Within RPBE//rev-vdW-DF2, cyclo[CH(SiI2)CHCHCHCH]* → cyclo[CH(SiI)CHCHCHCH]* + I* on the Sc/Si-terminated ScSi(010) surface (axes c < a < b) (remark: only an estimate, as no saddle converged) is found to have an activation barrier relative to the adsorbed reactant of 0.19 eV.
Within RPBE//rev-vdW-DF2, the dissociation of adsorbed HCOOH into adsorbed HCOO and H on (CH3)3CN-precovered Mo(110) (2.9 (CH3)3CN per nm²) (1.75 nm² surface supercell) (remark: the reactant is unbound in this method, so this means little) is found to have an activation barrier relative to the adsorbed reactant of 0.41 eV.